Simulation summary

Formula	Symmetry	Theory	Remark	Result
NbTa2CN2	P-6m2	PET-OMAD-S (machine-learned potential)	-	lowest zone-center optical phonon frequency (negative if imaginary) 116.9 cm^-1
MgSn3O4	P4/mmm	MACE-MPA-0 (machine-learned potential)	doubtful: it relaxed to a cell whose proportions differ from the given one's by over 8%	E_f -1.4 eV per atom
NbReSSe3	P3m1	PBE+D3(BJ)	-	average DOS within approximately ±0.2 eV of the Fermi level 0.737 states/eV per atom; spin polarization ratio near the Fermi energy 6.77 %; maximum local spin moment 0.195 μ_B
GeBiSbTe4	R3m	rev-vdW-DF2	-	lattice parameter a 4.322 Å; lattice constant c 41.34 Å; ρ_calc 6.809 g/cm^3; mean NN distance 3.023 Å; shortest Bi nearest-neighbour distance 3.091 Å; maximum distance from Bi to its first-shell neighbors 3.221 Å